compound & system & functional & remark & result \\
\hline
pristine Ta(110) & ordered monolayer of the alkyne C12H5F17 (R-C≡CH → RCC* + ½ H2, R = 1H,1H,2H,2H-perfluorodecyl), 3.72 molecules per nm², 2 per cell & r²SCAN+rVV10 on rev-vdW-DF2 geometries & not checked against measurements & reaction energy per molecule (from the uncoated surface and the gas, negative if favourable) -5.19 eV; work function of the uncoated surface 5.01 eV \\
pristine (110) face of NiAl & ordered monolayer of the amine C8H19N (R-NH2 → RNH2*, R = octyl), 4.33 molecules per nm², 1 per cell & BEEF-vdW on rev-vdW-DF2 geometries & not checked against measurements & reaction energy per molecule (from the uncoated surface and the gas, negative if favourable) -1.06 eV; work function of the uncoated surface 4.93 eV \\
pristine Ag(111) & ordered monolayer of the carboxylic acid C11H5F17O2 (R-COOH → RCOO* + ½ H2, R = 1H,1H,2H,2H-perfluorodecyl), 2.32 molecules per nm², 1 per cell & BEEF-vdW on rev-vdW-DF2 geometries & not checked against measurements & reaction energy per molecule (from the uncoated surface and the gas, negative if favourable) -0.67 eV; work function of the uncoated surface 4.65 eV \\
bare tetragonal SrTiO3(001), TiO2-ended & ordered monolayer of the sulfonic acid C12H26O3S (R-SO3H → RSO3* + H*, R = dodecyl, H* on a surface anion), 3.3 molecules per nm², 1 per cell & BEEF-vdW on rev-vdW-DF2 geometries & not checked against measurements & reaction energy per molecule (from the uncoated surface and the gas, negative if favourable) -3.11 eV \\
pristine Pd(111) & ordered monolayer of the phosphonic acid C8H19O3P (R-PO(OH)2 → RPO3H* + ½ H2, R = octyl), 4.36 molecules per nm², 2 per cell & BEEF-vdW on rev-vdW-DF2 geometries & not checked against measurements; r2SCAN+rVV10's magnetism here may be an artefact & reaction energy per molecule (from the uncoated surface and the gas, negative if favourable) -0.92 eV; work function of the uncoated surface 5.47 eV \\
bare RuAl(110) & ordered monolayer of the carboxylic acid C7HF5O2 (R-COOH → RCOO* + ½ H2, R = pentafluorophenyl), 3.99 molecules per nm², 2 per cell & rev-vdW-DF2 & not checked against measurements; r2SCAN+rVV10's magnetism here may be an artefact & reaction energy per molecule (from the uncoated surface and the gas, negative if favourable) -1.81 eV; reaction energy per area (from the uncoated surface and the gas, negative if favourable) -7.2 eV/nm²; work function of the uncoated surface 4.94 eV \\
diamond(111), with one H on each top C atom & ordered monolayer of the alkyne C20H38 (C-H* + R-C≡CH → C-CH=CHR*, R = octadecyl), 3.65 molecules per nm², 1 per cell & rev-vdW-DF2 & not checked against measurements & reaction energy per molecule (from the uncoated surface and the gas, negative if favourable) -2.64 eV; reaction energy per area (from the uncoated surface and the gas, negative if favourable) -9.6 eV/nm² \\
pristine Al(111) & ordered monolayer of the phosphonic acid C6H7O3P (R-PO(OH)2 → RPO3* + H2, R = phenyl), 3.63 molecules per nm², 1 per cell & r²SCAN+rVV10 on rev-vdW-DF2 geometries & not checked against measurements; a thicker slab binds a little more weakly & reaction energy per molecule (from the uncoated surface and the gas, negative if favourable) -3.64 eV \\
pristine Rh(111) & ordered monolayer of the phosphonic acid C18H39O3P (R-PO(OH)2 → RPO3H* + ½ H2, R = octadecyl), 3.22 molecules per nm², 1 per cell & optB88-vdW on rev-vdW-DF2 geometries & not checked against measurements & reaction energy per molecule (from the uncoated surface and the gas, negative if favourable) -3.51 eV \\
bare Ni(111) & ordered monolayer of the carboxylic acid C13H10O2 (R-COOH → RCOO* + ½ H2, R = biphenyl-4-yl), 3.21 molecules per nm², 1 per cell & rev-vdW-DF2 & not checked against measurements & reaction energy per molecule (from the uncoated surface and the gas, negative if favourable) -1.39 eV; reaction energy per area (from the uncoated surface and the gas, negative if favourable) -4.5 eV/nm²; work function of the uncoated surface 5.36 eV \\
adsorbate-free rutile-type TiO2(110) & ordered monolayer of the carboxylic acid C12H25NO2 (R-COOH → RCOO* + H*, R = 11-aminoundecyl, H* on a surface anion), 2.61 molecules per nm², 1 per cell & BEEF-vdW on rev-vdW-DF2 geometries & not checked against measurements; sensitive to the slab's thickness & reaction energy per molecule (from the uncoated surface and the gas, negative if favourable) -1.98 eV \\
pristine (100) face of TiC & ordered monolayer of the thiol C10H5F17S (R-SH → RS* + ½ H2, R = 1H,1H,2H,2H-perfluorodecyl), 3.06 molecules per nm², 2 per cell & optB88-vdW on rev-vdW-DF2 geometries & not checked against measurements & reaction energy per molecule (from the uncoated surface and the gas, negative if favourable) -1.88 eV \\